Crystal  Symmetry  Case  Method  Remark  Lowest optical phonon at the zone centre (negative if imaginary) [cm⁻¹]
Au7 Cu1  Fm-3m  -  PBEsol  -  40.04
Ni2 O6 Sb1 Sc1  R3  -1.5% biaxial strain in the (11-20) plane  SevenNet-l3i5 (machine-learned potential)  not the ground state  157.4
Mo1 N1 V1  P4/nmm  -  PBEsol  -  152.6
In3AlAs2Sb2  Cmm2  -  BEEF-vdW  -  41.27